Crystal  Symmetry  Functional  Remark  Result
GaCuSr2  R3m, no. 160  HSE06  -  lowest optical phonon at the zone centre (negative if imaginary) 71.97 cm⁻¹
MoTiSb  I4mm, no. 107  PBEsol  -  resistivity from phonons at 300 K (in the basal plane) 60.79 μΩ cm; resistivity from phonons at 300 K (along c) 34.18 μΩ cm; electron-phonon coupling constant λ 0.963; electrons' mean free path at 300 K 2.387 nm
ZnVSc2  P4/mmm, no. 123  r2SCAN  not the ground state; doubtful  formation energy -0.01 eV/atom
CdSr4  Pm-3m, no. 221  r2SCAN  -  density 2.863 g/cm³; mean distance to the nearest neighbour 3.493 Å; lattice constant a 6.451 Å; mean distance from the Cd site to its 6 nearest neighbours 3.226 Å